Simulation summary

With r²SCAN, we obtain for In$_5$Mg$_4$Sn (No. 123) a Bader volume averaged over Mg sites of 8.4 Å3, a Bader volume averaged over In sites of 34.9 Å3 and a Bader volume averaged over Sn sites of 27.5 Å3.
Calculations on Al$_2$CaCu (No. 63) with r²SCAN yield a Bader volume averaged over Ca sites of 14.4 Å3, a Bader volume averaged over Cu sites of 27.0 Å3 and a Bader volume averaged over Al sites of 17.7 Å3.
Calculations on Ra2InRuO6 (Fm-3m) with r²SCAN yield a Bader volume averaged over Ra sites of 23.8 Å3, a Bader volume averaged over In sites of 11.2 Å3, a Bader volume averaged over Ru sites of 9.8 Å3 and a Bader volume averaged over O sites of 12.5 Å3.
With r²SCAN, we obtain for AgLaZn$_2$ (No. 225) a Bader volume averaged over La sites of 21.9 Å3, a Bader volume averaged over Ag sites of 22.8 Å3 and a Bader volume averaged over Zn sites of 19.0 Å3.
Calculations on Ca$_3$Fe$_7$MnO$_{24}$Sr$_5$ (No. 8) with r2SCAN+U yield a Bader volume averaged over Sr sites of 14.8 Å3, a Bader volume averaged over Ca sites of 11.6 Å3, a Bader volume averaged over Mn sites of 6.7 Å3, a Bader volume averaged over Fe sites of 6.6 Å3 and a Bader volume averaged over O sites of 11.8 Å3.
With r2SCAN+U, we obtain for AgO$_5$PbPu (No. 15) a Bader volume averaged over Ag sites of 20.6 Å3, a Bader volume averaged over Pb sites of 23.6 Å3, a Bader volume averaged over Pu sites of 13.3 Å3 and a Bader volume averaged over O sites of 14.8 Å3.
With r²SCAN, we obtain for B$_2$Rh$_5$SiZn$_2$ (No. 127) a Bader volume averaged over Rh sites of 15.1 Å3, a Bader volume averaged over Zn sites of 10.8 Å3, a Bader volume averaged over Si sites of 10.1 Å3 and a Bader volume averaged over B sites of 6.7 Å3.
With r2SCAN+rVV10, we obtain for AgBa$_6$I$_3$Te$_2$ (No. 12) a Bader volume averaged over Ag sites of 53.3 Å3, a Bader volume averaged over Ba sites of 31.6 Å3, a Bader volume averaged over Te sites of 54.8 Å3 and a Bader volume averaged over I sites of 54.0 Å3.